Task: estimate the HSE result for BGO (Bi4Ge3O12).
Answer: magnetic moment 0.00 μB per atom

Task: estimate the r²SCAN result for NaLuPt6Au2B2 in P6/mmm.
Answer: magnetic moment 0.00 μB per atom

Task: estimate the r2SCAN+rVV10 result for InGaSe3 in R3m.
Answer: magnetic moment 0.00 μB per atom

Task: estimate the r²SCAN result for MoGaGe in Pnma.
Answer: magnetic moment 0.30 μB per atom

Q: What does HSEsol give for BeIn15As15Se in Cm?
A: The magnetic moment is 0.00 μB per atom.

Task: estimate the r²SCAN result for RbKLi2Mn4As4 in P4/nmm.
Answer: magnetic moment 0.00 μB per atom

Q: What does r2SCAN+rVV10 give for CaPbSe2 in P4/mmm?
A: The magnetic moment is 0.00 μB per atom.

Q: What does r²SCAN give for SnGe9Si6 in F-43m?
A: The magnetic moment is 0.00 μB per atom.

Task: estimate the r2SCAN+rVV10 result for LiInTe in P4/nmm.
Answer: magnetic moment 0.00 μB per atom

Task: estimate the r2SCAN+U result for Y2MoO6 in P321.
Answer: magnetic moment 0.00 μB per atom

Task: estimate the r2SCAN+rVV10 result for Ag2MoO4 in Pnma.
Answer: magnetic moment 0.00 μB per atom

Task: estimate the r2SCAN+rVV10 result for LiAl2O2N in Pnnm.
Answer: magnetic moment 0.00 μB per atom